Simulation summary

According to r²SCAN+rVV10 with HSE06 band edges, a Li-site vacancy in hexagonal BaLiAs (#187) (remark: further charges may be stable) has a transition level above valence band (+3/-1) of 0.08 eV and a transition level below conduction band (+3/-1) of 1.15 eV.